Calculations on ZnYCsF6 (Imma, orthorhombic) with DFT (PBE) yield a ΔEf of -3.2 eV/atom.

Calculations on ThNdGeP (I41md, tetragonal) with DFT (PBEsol) yield a ΔEf of -1.2 eV/atom.

With r2SCAN+D4, we obtain for S2Br3O3Cl (P3, trigonal) a ΔEf of -0.5 eV/atom.

Calculations on Mn2LaGe2 (I4/mmm, tetragonal) with r2SCAN+rVV10 yield a ΔEf of -0.7 eV/atom.

With rev-vdW-DF2, we obtain for Au4P2S6 (P-1) a ΔEf of -0.1 eV/atom.

Calculations on CaBrCl (P21/c) with DFT (PBE) yield a ΔEf of -2.2 eV/atom.

Calculations on TlPbO3N (C2/m, monoclinic) with DFT (PBEsol) yield a ΔEf of -0.7 eV/atom.

Calculations on AlLiTe2 (P3m1, trigonal) with r2SCAN meta-GGA yield a ΔEf of -0.7 eV/atom.

Calculations on CdCr2Te4 (Fd-3m) with DFT (PBE) yield a ΔEf of -0.3 eV/atom.

Calculations on Ag6Ba2K (P6/mmm, hexagonal) with r2SCAN meta-GGA yield a ΔEf of -0.2 eV/atom.

With r2SCAN meta-GGA, we obtain for Fe4MnSi3 (Im-3m, cubic) a ΔEf of -0.2 eV/atom.

Calculations on Pd3Ti3GeP2 (P-62m, hexagonal) with r2SCAN meta-GGA yield a ΔEf of -0.9 eV/atom.

Calculations on CrSe2O6 (P21/c, monoclinic) with r2SCAN+rVV10 yield a ΔEf of -1.2 eV/atom.

Calculations on VF3 (R-3c, rhombohedral) with r2SCAN+U+rVV10 yield a ΔEf of -3.2 eV/atom. Measurements on it find a formation enthalpy of -1297 kJ/mol, or -3.3606 eV/atom (298.15 K).

Calculations on V4Ag2O11 (C2/m, monoclinic) with DFT (PBE) yield a ΔEf of -1.9 eV/atom.

Calculations on PbCuO2Br (Cmmm) with r2SCANh yield a ΔEf of -0.9 eV/atom.

Calculations on CsOH·4H2O (P1, triclinic) with r2SCAN meta-GGA yield a ΔEf of -1.1 eV/atom.

Calculations on VTaC2 (I41/amd, tetragonal) with r2SCAN meta-GGA yield a ΔEf of -0.6 eV/atom.

With r2SCAN+D3, we obtain for GdSeI (Pmmn, orthorhombic) a ΔEf of -1.9 eV/atom.

With r2SCAN meta-GGA, we obtain for ZnMgPo2 (I-42d, tetragonal) a ΔEf of -0.5 eV/atom.

Calculations on SnNaF3 (R-3, rhombohedral) with r2SCAN meta-GGA yield a ΔEf of -2.6 eV/atom.

Calculations on H6O10SrS2 (R-3c, rhombohedral) with r2SCAN+rVV10 yield a ΔEf of -1.6 eV/atom.

Calculations on Fe2CoBa2O7 (P-421m, tetragonal) with r2SCAN+U yield a ΔEf of -2.0 eV/atom.

With r2SCAN meta-GGA, we obtain for MoKCl4 (R3, rhombohedral) a ΔEf of -1.6 eV/atom.